Simulation summary

amorphous InGaZnO4 of low density (5.53 g/cm³), Ga atom (with a share of the trapped electrons; neighbours O at 1.84, 1.85 and 1.89 Å; nearest metal Zn at 2.57 Å; 1.68 Å from the defect) at an O vacancy (charge 0; the missing O was bonded to 1 In, 1 Ga and 1 Zn; nearest metals Zn at 1.4 Å, Ga at 1.7 Å, In at 1.9 Å, Zn at 2.8 Å and Zn at 3.4 Å) by HSE06 on r2SCAN geometries (remark: such values missed their lab check; a learned potential made the glass) -> ⁷¹Ga quadrupolar coupling constant C_Q 21.6 MHz, EFG asymmetry parameter η 0.28